Computed values

compound  case  theory  remark  spin-up minus spin-down s-electron count in the atomic PAW sphere [electrons]  spin-up minus spin-down p occupancy of the atom's PAW sphere [electrons]  d spin density integrated over the atom's PAW sphere [electrons]
low-density amorphous InGaZnO4 (5.24 g/cm³)  In atom (neighbours O at 2.08, 2.09, 2.13, 2.24, 2.38 and 2.64 Å; nearest metal Zn at 2.85 Å; 5.76 Å from the defect) at an O vacancy holding one H (charge 0; as H on metal; the missing O was bonded to 1 In, 1 Ga and 1 Zn; nearest metals Ga at 1.9 Å, Zn at 2.3 Å, In at 2.3 Å, Zn at 2.7 Å and In at 3.2 Å)  DFT-r2SCAN  a learned potential made the glass; it may ionize in a larger cell; this form is never the stable one in HSE06  0.002  0.000  0.000